Q: What does transition-state theory on rev-vdW-DF2//r²SCAN+rVV10 give for the reaction C5H14NSi* + H2O → SiMe3(NMe2) + OH* at a full inhibitor layer of (dimethylamino)trimethylsilane (bound by SiMe3(NMe2) → SiC5H14N* + ½ H2; 2.0 per nm²) on clean W(110) (1.48 nm² slab cell, gas phase at 10 Pa) (remark: r2SCAN+rVV10 missed its lab check on layers' densities and losses)?
A: The activation energy for reaction out of the adsorbed state from the Arrhenius equation at 250 °C is 0.41 eV, the log10 of the forward rate constant from the adsorbed state (s⁻¹) at 250 °C is 7.6, the log10 kr (reverse reaction, kr in s⁻¹) at 250 °C is 4.1, the Arrhenius activation energy for desorption of the gaseous product at 250 °C is 0.85 eV, the log10(k_des/s⁻¹) of the gaseous product at 250 °C is 11.2 and the log10 of the reaction probability per impingement at T = 250 °C is -6.7.

Q: What does HSE06 on r²SCAN geometries give for an O atom (bonded to 2 In and 1 Ga; 2.81 Å from the defect) at an O vacancy holding one H (charge +1; as H on metal; the missing O was bonded to 3 In and 1 Ga; nearest metals In at 1.9 Å, In at 2.1 Å, Ga at 2.4 Å, In at 2.4 Å and Ga at 3.3 Å) in amorphous InGaZnO₄ (a-InGaZnO₄) (remark: such values missed their lab check; a learned potential made the glass; includes a lasting rearrangement of the glass)?
A: The ¹⁷O C_Q is 5.44 MHz.

Task: estimate the B2GP-PLYP-D3(BJ)//ωB97X-D3(BJ) result for the gas-phase dissociative electron attachment e⁻ + SnMeCl3 → SnCl3 + CH3⁻ (remark: not checked against measurements).
Answer: 0 K thermochemical limit for the reaction 2.90 eV

Task: estimate the HSE06-D3(BJ)//r²SCAN+rVV10 with a ωB97M-V cluster correction result for the etch step (*N)2(*NH)Si(OH) + HF(g) → (*N)2(*NH)SiF + H2O(g) (HF replacing OH, with a neighbouring group of the surface as the proton's relay) on β-phase Si₃N₄ (0001) surface functionalized with OH at 6.0 groups/nm² and NH at 6.0 groups/nm² (in-plane cell area of 1.50 nm²) (remark: r2SCAN+rVV10 missed its lab check on barriers; a higher saddle may lie on the way; the saddle covers only a later part of the step; the surface is metastable, as it has a lower form).
Answer: Ea (from the adsorbed state) 1.89 eV and barrier height relative to the separated reactants 1.37 eV

Q: What does scalar-relativistic r²SCAN give for the neon–krypton neutral-atom pair in isolation (interaction energy as a fraction of the bare internuclear repulsion, lowest state identified) (remark: this method missed its lab check on noble gases' repulsion below 80 eV)?
A: The Coulomb screening factor for atoms 0.15 Å apart is 0.343, the Coulomb screening factor for atoms 0.2 Å apart is 0.268, the Coulomb screening factor for atoms 0.25 Å apart is 0.212, the Coulomb screening factor for atoms 0.3 Å apart is 0.168, the Coulomb screening factor for atoms 0.35 Å apart is 0.133 and the Coulomb screening factor for atoms 0.4 Å apart is 0.107.

Task: estimate the r²SCAN + Boltzmann transport with a constant mean free path result for triclinic iridium ditelluride (relaxed using the r2SCAN functional, a the shortest axis and c the longest) (remark: this method missed its lab check; without dispersion, so weakly bound layers or chains may lie too far apart; the mean Hall coefficient's sign depends on the scattering that is assumed; so anisotropic that a polycrystal's value can lie far from the mean).
Answer: direction-averaged ordinary low-field Hall coefficient RH at 295 K (negative for electrons) 3.22 ×10⁻¹⁰ m³/C

Q: What does PBE0-D3(BJ) give for gaseous Ga(nPr)Cl2?
A: The d_Ga-C (central atom-ligand bond) is 1.945 Å, the d_Ga-Cl (central atom-ligand bond) is 2.138 Å, the intrinsic atomic orbital charge on the central Ga is 0.83 e and the net Bader charge on the Ga center is 1.46 e.

Q: What does r²SCAN+rVV10//rev-vdW-DF2 give for AlHF₂ adsorbed on the Al/Ni-terminated NiAl(110) surface (remark: the same calculation in rev-vdW-DF2 missed its lab check on binding energies)?
A: The harmonic Gibbs free energy of adsorption at 10 Pa and 200 °C is -1.04 eV, the harmonic Gibbs free energy of adsorption at 10 Pa and 300 °C is -0.78 eV and the harmonic Gibbs free energy of adsorption at 10 Pa and 400 °C is -0.53 eV.

Q: What does GGA-PBEsol give for polar orthorhombic (Pca21) ZrO2 with Gd on 12.5% of the cation sites and Ta on 12.5% of the cation sites (stress-free, one quasi-random Zr24Gd4Ta4O64 cell) (remark: not checked against measurements)?
A: The tr(ε∞)/3 is 5.51.

Task: estimate the PBEsol + defect scattering theory result for Cl substituting for Au (Cl_Au) in AuAl₂ (gold dialuminide) (Fm3̄m, #225) (remark: not checked against measurements; spin-orbit coupling would change it).
Answer: dilute-limit defect resistivity per at.% 15.3 μΩ cm per at.%

Task: estimate the r²SCAN result for an In atom (neighbours O at 2.06, 2.08, 2.09, 2.12 and 2.17 Å; nearest metal Ga at 3.13 Å; 4.52 Å from the defect) at an O vacancy (charge +1; the missing O was bonded to 3 Ga; nearest metals Ga at 1.7 Å, Ga at 2.7 Å, Ga at 2.7 Å, Ga at 3.2 Å and Ga at 3.3 Å) in In-Ga-O in the amorphous phase (In:Ga at. ratio 1:5) (remark: a learned potential made the glass; this form is never the stable one in HSE06).
Answer: s-channel spin population in the atom's projector augmented-wave sphere 0.008 electrons, p-projected spin density integrated over the atomic PAW sphere 0.004 electrons and d contribution to the atomic spin moment inside the PAW sphere 0.001 electrons

Q: What does HSE give for Cu substituting for Ti (Cu_Ti) in rutile (titanium(IV) oxide) (charge -1, spin 1, about D2h symmetry)?
A: The total spin-up minus spin-down population of the Cu atoms is 1.09 electrons, the total spin-up minus spin-down population of the O atoms is 0.89 electrons and the total spin-up minus spin-down population of the Ti atoms is 0.02 electrons.

Task: estimate the harmonic transition-state theory on rev-vdW-DF2 result for the decomposition of surface-bound SiI₂OH to surface-bound SiI₂ and OH on silicon-terminated tetragonal MoSi₂(112) (remark: this method missed its lab check on barriers; the saddle is mainly another motion than the bond's breaking).
Answer: log10(kf/s⁻¹) at 200 °C 10.7, log10(kf/s⁻¹) at 300 °C 11.0 and log10(kf/s⁻¹) at 400 °C 11.2

Q: What does HISS give for F on N's site in wurtzite GaN (P63mc) (net spin 0 μB at charge +2 and 1 μB at charge +1) (remark: one charge is never the lowest (negative U); such values missed their lab check)?
A: The vertical electron photoionization energy of the defect in charge state +1 is 2.05 eV and the vertical optical emission energy, defect to valence band, charge +1 before capture is 2.01 eV.

Task: estimate the ωB97M-V//ωB97X-D3(BJ) result for the gas-phase dissociation MgH(OH)⁺ (rearranged) → MgH + OH⁺ (remark: not checked against measurements).
Answer: 0 K dissociation energy 10.43 eV

Q: What does rev-vdW-DF2 give for the dissociation of adsorbed CCHCHCHCCH₂CH₂CO into adsorbed CCHCHCHCCHCH₂CO and H on Rh(211)?
A: The transition-state C–H bond length for the bond being broken is 1.55 Å, the abs(ν_imag) at the TS, rigid slab is 825 cm⁻¹, the net charge on the adsorbate at the saddle point (Bader partitioning) is -0.99 e and the change in forward activation energy on including zero-point energy is -0.16 eV.

Task: estimate the r²SCAN result for the Σ13 [1̄11] symmetric tilt grain boundary with (431) boundary planes in RuAl (CsCl structure) (remark: not checked against measurements).
Answer: W_sep 3.70 J/m^2

Task: estimate the a mean-field microkinetic model on optB88-vdW//rev-vdW-DF2 (worse than guessing on published processes) result for thermal atomic layer deposition of molybdenum on Mo(110) from Mo(ethylbenzene)2 with CH₃CH₂OH as the co-reactant (doses: 10 Pa for 2 s then 100 Pa for 10 s, with 5 s purges, PhEt: ethylbenzene) (remark: this model missed its lab check; the model has no sink for the precursor's carbon, so any that stays limits growth; no growth of Mo, with solid MoC favoured; that may be false, as this functional puts deposition too far uphill).
Answer: net Mo loading per cycle at T = 100 °C 0.00 atoms/nm²

Q: What does LAK on r²SCAN geometries give for a Zn atom (neighbours O at 1.89, 1.99 and 2.00 Å; H at 1.71 Å; nearest metal Zn at 2.72 Å; 1.71 Å from the defect) at an O vacancy holding one H (charge -1; as H on metal; the missing O was bonded to 1 In and 3 Zn; nearest metals Zn at 2.0 Å, Zn at 2.1 Å, Zn at 2.4 Å, In at 2.5 Å and Zn at 3.1 Å) in In-Zn-O in the amorphous phase (In:Zn at. ratio 1:3) (remark: such values missed their lab check; a learned potential made the glass; it may ionize in a larger cell; metals trap two of the electrons, and in HSE06 such forms are almost never as stable as charge +1; includes a lasting rearrangement of the glass)?
A: The ⁶⁷Zn quadrupolar coupling constant C_Q is 17.0 MHz and the asymmetry parameter of the nuclear quadrupole interaction is 0.70.

Q: What does r²SCAN ΔSCF give for a H–C defect pair (Hᵢ–C_O) in monoclinic zirconium(IV) oxide (P2₁/c, #14) (charge -1, on the O site with 4 Zr at 2.15 to 2.27 Å, atom: Zr with 6 O at 2.04 to 2.34 Å, 1 C at 2.19 Å and 1 H at 2.22 Å, 2.2 Å from the defect) (remark: such values missed their lab check, which had only other elements)?
A: The Zr 3d XPS chemical shift relative to the defect-free host is -0.99 eV, the initial-state Zr 3d binding-energy shift with respect to the pristine crystal is -0.71 eV and the core-hole screening component of the zirconium 3d XPS chemical shift vs. the defect-free crystal is -0.28 eV.

Task: estimate the optB88-vdW//r²SCAN+rVV10 result for the reaction Mo(C6H6)2 → C12H11Mo* + H* (by C-H scission) on amorphous WO₃ with 4.1 × 10¹⁴ OH/cm² (model of W native oxide) (supercell area of 1.46 nm²) (remark: not checked against measurements; a structure isn't fully relaxed; one patch of a glass that a learned potential made; the path was followed in a higher electronic state).
Answer: energy change of reaction from isolated reactants to adsorbed products -0.37 eV

Task: estimate the PBE0-D3(BJ)//ωB97X-D3(BJ) result for the gas-phase reaction MoCl5 + Si(OH)(OSiH3)3 → Mo(OH)Cl4 + SiCl(OSiH3)3 (second reactant: a molecular model of a lone silanol; surface modeled: silica) (remark: not checked against measurements).
Answer: H(products) − H(reactants) at 298 K 5.0 kJ mol⁻¹

Task: estimate the HSE result for Pca2_1 ZrO₂:(Gd,Ge) with 12.5% Gd and 6.25% Ge on the cation sublattice and 3.12% charge-compensating V_O on the O sublattice (no applied stress, random alloy modelled by one Zr₂₆Gd₄Ge₂O₆₂ SQS, single-domain, axis convention: 1 the longest axis, 3 parallel to P on the fluorite-referenced branch) (remark: not checked against measurements; the polar phase is strongly distorted; functionals disagree widely).
Answer: 33 component of the piezoelectric stress tensor e -0.57 C/m2

Task: estimate the r²SCAN-D4/SMD//B3LYP-D4 result for the cleavage of the Ge–O bond by HBr in water for the Ge(OH)₃-OSiH₃ cluster model of oxidized SiGe (associative reaction path, 1 M etchant as a preformed complex, 3 added explicit waters) (remark: this method missed its lab check; in ωB97M-V/SMD it lies below a neighboring minimum, so is no barrier from that side).
Answer: relative Gibbs free energy of TS1 (Ge-Br bond forming and 2 H transfers, 25 °C, separated reactants set to zero) 32.8 kJ mol⁻¹

Q: What does rev-vdW-DF2//r²SCAN+rVV10 give for the reaction HfBr2* + 2 F* → Hf vacancy + HfF2Br2(g) at a top Hf atom (originally bonded to 6 F) on HfF4(100) (1.52 nm² cell) (remark: not checked against measurements; a state may be metastable)?
A: The ΔE_des of the etch product is 2.39 eV.

Task: estimate the HSE06 + Boltzmann transport with a constant mean free path result for C14 Laves phase Li2Ca (P63/mmc) (r2SCAN structure) (remark: the same calculation in r2SCAN missed its lab check).
Answer: apparent carrier conc. n_Hall at 295 K (from magnitude of avg. RH) 7.82 ×10²² cm⁻³ and Hall mobility per nm of mean free path at 295 K 0.627 cm²/Vs

Task: estimate the HSE06-D3(BJ)//r²SCAN+rVV10 result for the reaction O-H* + SiH2(NEt2)2 → O-SiH2(NEt2)* + HNEt2 (first ligand exchange) on silanol-terminated SiO₂(101) in the α-cristobalite structure, αOH = 4.9 OH/nm² (single silanols only) (surface supercell of 1.63 nm²) (remark: not checked against measurements).
Answer: adsorption energy before reaction (negative if bound) -1.07 eV, E(separated products) − E(separated reactants) -1.05 eV, reaction energy at the most stable site found, from separated reactants to separated products -1.14 eV, ΔE_rxn from the separated reactants to the adsorbed products, prior to desorption -1.47 eV and ΔE_des of the gaseous product 0.42 eV

Q: What does r²SCAN+rVV10 give for single iridium atom on free-standing graphene with a V6 hexavacancy (one ring) (adatom at its binding site)?
A: The Bader partial charge of iridium is 0.48 e and the minimum Ir–C distance is 1.86 Å.

Task: estimate the a collision-limit estimate on ωB97M-V//PBE0-D3(BJ) result for the gas-phase reaction GeEtCl3 → GeCl3 + Et (remark: not checked against measurements).
Answer: common logarithm of an upper bound on the high-pressure-limit rate constant in s⁻¹ at 200 °C -15.1, common logarithm of an upper bound on the high-pressure-limit rate constant in s⁻¹ at 300 °C -9.0 and common logarithm of an upper bound on the high-pressure-limit rate constant in s⁻¹ at 400 °C -4.7

Task: estimate the HSE06 on r²SCAN geometries (VASP) result for Tl substituting for Si at the I3-type (T2) stacking fault on the (0001) plane of Si (elemental silicon) (P6₃/mmc, #194) (-1 charge state, referenced to the corresponding site in the bulk) (remark: not checked against measurements).
Answer: segregation energy in a hexagonally stacked layer 1.2 Å from the fault centre 0.015 eV and site energy at 2.0 Å from the fault center (cubic stacking) 0.076 eV

Task: estimate the scalar-relativistic ωB97M-V result for the silicon–titanium neutral-atom pair in isolation (energies in the center-of-mass system, collision at zero impact parameter, lowest state found) (remark: not checked against measurements).
Answer: distance of closest approach at 1000 eV 0.4374 Å and distance of closest approach at 3000 eV 0.2839 Å

Q: What does r²SCAN on r²SCAN+rVV10 geometries give for one CO molecule in organosilicate glass (SiCOH) with CH2 as a quarter of its bridges (modelled as Si32C16O48H32) (at one cell's lowest site, centred 3.36 Å from the nearest atom of the undisturbed glass, closest contact C to H 2.92 Å) (remark: not checked against measurements; the glass is a bond-switching model)?
A: The ΔE_sol (free gas → dissolved state, negative if exothermic) is -0.12 eV.